DFT results

- C vacancy near the interface of nitridated SiO2 with the polar faces of 4H-SiC, 5.8 Å into the 4H-SiC from interface 2, the C face, (000-1), of 4H-SiC against nitrided SiO2, at a site bonded to 4 Si: HISS (remark: one site in one model; the same calculation in HSE06 missed its lab check) effective U for charge state +1 0.13 eV, effective U for charge state 0 1.27 eV, effective U for charge state -1 -0.13 eV
- O_i near the a-HfO2/a-SiO2 interface, amorphous HfO2 layer, 6.0 Å away from interface 1, bonded to 2 oxygen when the charge is +2 and to 3 hafnium when it is -2: HSE06 (remark: one site in one model; includes a wider rearrangement of the stack; the defect moves or rebonds away from this site; not converged with the cell's size; its depth differs with its charge; this method missed its lab check) effective U for charge state 0 0.35 eV, effective U for charge state -1 -0.58 eV